DFT results

- NiCoGeSi (Pmm2, orthorhombic): r2SCAN (remark: doubtful: it includes the strain energy of another functional's geometry) ΔE_f -0.2 eV per atom
- InSb (I4̄m2, tetragonal), In-site Sn, biaxial ε_∥ = +1% on (001), 6.25% Sn: PBEsol cell parameter a 4.658 Å, cell length c 6.487 Å, average of the 4 shortest interatomic distances from the doping site 2.880 Å, change in average atomic volume 0.611 %
- (010)-oriented Ga₂InSb₃ surface (Imm2, orthorhombic), t_film = 20.2 Å: HSE06 ionisation energy 4.8 eV
- (110)-oriented Ag surface (Fm3̄m, cubic), t_film = 5.7 Å: PBEsol γ_surf 1.2 J/m² [lab value: Ag (Fm-3m): mean surface energy = 1.14 J/m² (crystal-vapor)]
- AlGa₃SbPAs₂ (Pm, monoclinic): optB88-vdW average volume per atom 25 Å^3/atom
- HfSiO4 (Cmmm), (010) surface, 13.0 Å film: HSE06@PBE computed band gap E_g 3.5 eV [lab value: bulk HfSiO4 (amorphous): band gap = 6.0 eV]
- alpha-TiO (C2/m), (100) surface, 12.3 Å film: PBEsol γ_surf 2.3 J/m²
- CdZnBe₂Se₃Te (Pmm2, orthorhombic): PBE effective mass of electrons 0.15 m_e